Simulation summary

aqueous conversion of [Ce(HO2)2(H2O)5]²⁺ (distorted tricapped trigonal prismatic, singlet, ligand bound by 2 O and 2 OH, protonated at coordinated O ×2) to [Ce(HO2)2(H2O)4]²⁺ (dodecahedral, singlet, ligand bound by 2 O and 2 OH, protonated at coordinated O ×2), balanced by liquid water; ligand, in any protonation state: peroxide; PBE0-D3(BJ)/SMD//B3LYP-D4 with no outer waters (remark: not checked against measurements); standard Gibbs energy change at 25 °C -4.1 kJ/mol
Rb3Au7 [No. 65], r2SCAN-relaxed structure, a < c < b; DFT (r2SCAN); ballistic conductance per area (across the (111) plane) 0.221 ×10¹⁵ S/m²
vacuum-separated ZrO2 (001) slab containing 6 cation planes and constructed from the antipolar orthorhombic structure (space group Pbca), indexed with a = 10.1 Å, b = 5.3 Å, c = 5.1 Å, coverage of 2 H2O per 53 Å² on each surface; LDA on r2SCAN+rVV10 geometries (remark: not checked against measurements; sensitive to the arrangement of H); magnitude of the difference between its faces' vacuum levels 0.00 eV
InGaZnO4:W (R3m, 25% substitution on the In site, [W] = 3.1×10²¹ cm⁻³), Ga and Zn on separate crystal planes, periodically arranged neutral dopants, cell fixed to the undoped r2SCAN one, spin-orbit interaction omitted; TASK on r2SCAN geometries (remark: not checked against measurements; dopant states pin the Fermi level, so the carrier count is an estimate); band velocity relative to the undoped band's (corrected for the array's band folding, conduction band, at the level that one electron per dopant would reach) 0.97; spectral weight kept by the unfolded band (conduction band, at the level that one electron per dopant would reach) 94 %; share of the band on W (conduction band, at the level that one electron per dopant would reach) 2.5 %; share of the band on the replaced atom before doping (conduction band, at the level that one electron per dopant would reach) 5.8 %
CH3CH2CH2CH3/Ru(10-11); r2SCAN+rVV10//rev-vdW-DF2 (remark: the same calculation in rev-vdW-DF2 missed its lab check on binding energies); harmonic free energy of adsorption at 10 Pa (200 °C) 0.34 eV; harmonic free energy of adsorption at 10 Pa (300 °C) 0.58 eV; harmonic free energy of adsorption at 10 Pa (400 °C) 0.81 eV
gas-phase dissociative electron attachment e⁻ + BMe2(AsH3) → BMe(AsH3)⁻ + CH3; ωB97M-V//ωB97X-D3(BJ) (remark: not checked against measurements; the neutral has a lower form); thermochemical threshold energy at 0 K 3.54 eV
α-cristobalite SiO2(101) with 4.9 single silanols per nm², band of the Si-O stretch of O bonded to Hf and Si (mixed with the Hf-O stretch of O bonded to Hf and Si; one mode per cell) at the reacting site after the step O-H* + HfCl4 → O-HfCl3* + HCl, 1.6 nm² cell; DFT (PBEsol) (remark: the product may have lower forms); mean length of the stretching bonds 1.629 Å
N vacancy near the Si3N4/polar-GaN interfaces, interface 2: N-polar GaN(000-1) against Si3N4, site 3.3 Å into GaN with 4 Ga neighbours; TASK (remark: one site in one model; the same calculation in HSE06 missed its lab check); transition level above valence band of GaN (+3/+1) 0.13 eV; transition level above valence band of GaN (+1/0) 2.47 eV; transition level above valence band of GaN (0/-1) 2.53 eV
the reaction Ta(CH3O)3(NH3)* → Ta(CH3O)3* + NH3* on N-terminated ε-TaN(10-11); harmonic transition-state theory on optB88-vdW//rev-vdW-DF2 (remark: the same calculation in rev-vdW-DF2 missed its lab check on barriers); log10 of the forward rate constant in s⁻¹ (200 °C) 4.2; log10 of the forward rate constant in s⁻¹ (300 °C) 5.9; log10 of the forward rate constant in s⁻¹ (400 °C) 7.1; log10 of the backward rate constant in s⁻¹ (300 °C, per site at unit coverages) -2.8
rutile TiO2 with 2 Ga for Ti and 1 O vacancy in 8 formula units, lowest arrangement found, (001) film at +2% biaxial strain, space group P1; DD-PBE0 on r2SCAN+rVV10 geometries (remark: not checked against measurements); calculated band gap 3.63 eV
La-doped ferroelectric HfO2 (Pca21, 6.25% cation substitution, 1.56% of O sites vacant for charge compensation) with dopants filling adjacent (001) cation planes one after another, mechanically free Hf30La2O63 cell, single-domain switching, spacer layers turning polar and polar layers nonpolar; DFT (LDA) (remark: not checked against measurements); energy of the reversed state relative to the start, with the dopants left in place 16.2 meV per formula unit; spontaneous polarization (half the charge switched along c) 51.8 μC/cm²
a shorted capacitor of polar (Pca21) ZrO2 (001) between VO2-ended SrVO3(001) electrodes, 8 cation planes thick, cubic perovskite SrVO3 strained to fit the film, abrupt single-domain model, polarization counted from cubic fluorite; HSE06 band edges on the r2SCAN+rVV10 line-up (remark: this method missed its lab check; the electrode is strained by up to 6.3%; an electrode reconstructed; sensitive to spin); electron barrier (interface that the polarization points away from) 1.75 eV; electron barrier (interface that the polarization points toward) 2.83 eV; hole barrier (interface that the polarization points away from) 3.81 eV; hole barrier (interface that the polarization points toward) 2.73 eV